Computed values

1. trigonal TaNbCS₂ (P3m1, No. 156): r2SCAN+rVV10 density of states at the Fermi level with spin-orbit coupling 0.28 per eV per atom, E_coh with spin-orbit coupling 6.75 eV/atom
2. rhombohedral Cs₈PaO₆ (R3̄, No. 148): r2SCAN+rVV10 density of states at the Fermi level with spin-orbit coupling 0.13 per eV per atom
3. orthorhombic NiSnS (Pca2₁, No. 29): r2SCAN density of states at the Fermi level with spin-orbit coupling 0.10 per eV per atom
4. Hf5C4O (C2/m): r2SCAN density of states at the Fermi level with spin-orbit coupling 0.22 per eV per atom, E_coh with spin-orbit coupling 7.80 eV/atom
5. V2RuPt (Cmmm): r2SCAN density of states at the Fermi level with spin-orbit coupling 0.58 per eV per atom, E_coh with spin-orbit coupling 5.59 eV/atom
6. orthorhombic GaNpO (Pmmn, No. 59): r2SCAN density of states at the Fermi level with spin-orbit coupling 0.54 per eV per atom
7. tetragonal UNi₂P₂ (I4/mmm, No. 139): r2SCAN density of states at the Fermi level with spin-orbit coupling 0.52 per eV per atom
8. tetragonal La₂PtCu₃As₄ (P4̄m2, No. 115): r2SCAN density of states at the Fermi level with spin-orbit coupling 0.30 per eV per atom
9. tetragonal ScTi₃Ir₄ (P4/mmm, No. 123): r2SCAN density of states at the Fermi level with spin-orbit coupling 0.86 per eV per atom, E_coh with spin-orbit coupling 6.38 eV/atom
10. Ni3FeTe4 (P-43m): r2SCAN density of states at the Fermi level with spin-orbit coupling 0.64 per eV per atom
11. orthorhombic ZrSn (Pnma, No. 62): r2SCAN density of states at the Fermi level with spin-orbit coupling 0.20 per eV per atom
12. La6PdAu2 (P21/c): r2SCAN density of states at the Fermi level with spin-orbit coupling 1.02 per eV per atom
13. SrPa9O20 (P-1): r2SCAN density of states at the Fermi level with spin-orbit coupling 0.51 per eV per atom
14. orthorhombic Pd₆Bi₂Te (Immm, No. 71): r2SCAN density of states at the Fermi level with spin-orbit coupling 0.43 per eV per atom
15. orthorhombic Ta₂VSi₆ (C222, No. 21): r2SCAN density of states at the Fermi level with spin-orbit coupling 0.38 per eV per atom, E_coh with spin-orbit coupling 5.72 eV/atom
16. cubic HfNiPtGa (F4̄3m, No. 216): r2SCAN density of states at the Fermi level with spin-orbit coupling 0.57 per eV per atom
17. hexagonal Mg₃Ir (P6₃cm, No. 185): r2SCAN density of states at the Fermi level with spin-orbit coupling 0.36 per eV per atom, E_coh with spin-orbit coupling 3.21 eV/atom
18. In3Ga8Sn (R3m): r2SCAN density of states at the Fermi level with spin-orbit coupling 0.46 per eV per atom
19. monoclinic BaInSn₂Br₈ (P2/m, No. 10): r2SCAN+rVV10 density of states at the Fermi level with spin-orbit coupling 0.22 per eV per atom
20. Na2AcOsO6 (P21/c): r2SCAN density of states at the Fermi level with spin-orbit coupling 0.35 per eV per atom
21. tetragonal GdScSb (P4/nmm, No. 129): r2SCAN+rVV10 density of states at the Fermi level with spin-orbit coupling 0.52 per eV per atom
22. monoclinic NiCu₄Au (C2/m, No. 12): r2SCAN density of states at the Fermi level with spin-orbit coupling 0.39 per eV per atom
23. monoclinic Tl₃Bi₂MnSe₆ (C2/m, No. 12): r2SCAN+rVV10 density of states at the Fermi level with spin-orbit coupling 0.32 per eV per atom
24. LiMgPtO4 (Imma): r2SCAN density of states at the Fermi level with spin-orbit coupling 0.37 per eV per atom, E_coh with spin-orbit coupling 4.44 eV/atom
25. tetragonal Pd₇BiTe₂ (I4/mmm, No. 139): r2SCAN density of states at the Fermi level with spin-orbit coupling 0.44 per eV per atom
26. HfPdAu (C2/m): r2SCAN density of states at the Fermi level with spin-orbit coupling 0.31 per eV per atom
27. PdCu4Au3 (Pmma): r2SCAN density of states at the Fermi level with spin-orbit coupling 0.27 per eV per atom
28. orthorhombic BaIr₂Ga₅ (Immm, No. 71): r2SCAN density of states at the Fermi level with spin-orbit coupling 0.38 per eV per atom
29. WNi5Pt6 (Immm): r2SCAN density of states at the Fermi level with spin-orbit coupling 0.71 per eV per atom, E_coh with spin-orbit coupling 5.29 eV/atom
30. orthorhombic Ca₄PtAu₃ (Pmm2, No. 25): r2SCAN density of states at the Fermi level with spin-orbit coupling 0.44 per eV per atom
31. tetragonal Rb₄Np₃S₁₀ (I4/mmm, No. 139): r2SCAN+rVV10 density of states at the Fermi level with spin-orbit coupling 0.44 per eV per atom
32. tetragonal V₂CoIr (P4/mmm, No. 123): r2SCAN density of states at the Fermi level with spin-orbit coupling 1.03 per eV per atom, E_coh with spin-orbit coupling 5.39 eV/atom